Simulation summary

formula & space group & system & theory & remark & result \\
\hline
TiRuO$_{3}$ & R3c & - & DFT (PBEsol) & - & mean atomic volume 10.0 Å³/atom \\
VSi$_{2}$C$_{2}$Sn & P3m1 & - & DFT (PBE) & doubtful: it includes the strain energy of another functional's geometry & formation energy from the elements 0.57 eV atom⁻¹ \\
TaTiV$_{2}$O$_{8}$ & Cm & - & MACE-MPA-0 (machine-learned potential) & - & Voigt–Reuss–Hill shear modulus 52.62 GPa; VRH Young's modulus 141.3 GPa \\
ZrPtSi$_{2}$ & Pmn2$_{1}$ & (001) in-plane biaxial strain of +3% & DFT (PBEsol) & - & first-shell Zr bond distance (max.) 3.621 Å; out-of-plane strain ε$_{⊥}$ for the (001) orientation -2.463 % \\
TiPt3Si4 & Pm & -2.25% biaxial strain in the (001) plane & AM05 & doubtful: the average over energy may be far from the value at the Fermi level itself, and can even change the other way & D(E) averaged from about 0.2 eV below to about 0.2 eV above E$_{F}$ 0.564 states/eV per atom \\
PbSi$_{3}$C$_{2}$Ge$_{2}$ & P3m1 & under 4 GPa pressure & DFT (PBE) & - & mean atomic volume 15.9 Å³/atom \\
ZnCl$_{2}$ & - & 2D sheet & PBE+U & without LO-TO splitting & maximum zone-center phonon frequency (no LO-TO splitting) 272 cm-1 \\
NaCoGe$_{2}$O$_{6}$ & C222 & - & PBE+U & - & formation energy from the elements -1.84 eV atom⁻¹ \\
Li$_{2}$MnO$_{2}$F & Cc & (001) in-plane biaxial strain of +2% & DFT (PBEsol) & - & maximum site-projected spin moment 3.611 Bohr magnetons; E$_{strained}$ − E$_{unstrained}$ 3.825 meV per atom; half-trace of the in-plane stress tensor (compression negative) 3.939 GPa \\
ScTlS2 & P63/mmc & -1% biaxial strain in the (10-10) plane & PET-OMAD-S (machine-learned potential) & - & mean atomic volume 21.9 Å³/atom \\
2H-SnS2 & P-3m1 & +1.6% biaxial strain in the (0001) plane & GLLB-SC & - & m$_{h}$* (harmonic average over directions) 0.522 m₀ \\
CdSnSeTe & P3m1 & - & DFT (PBEsol) & - & formation energy from the elements -0.31 eV atom⁻¹ \\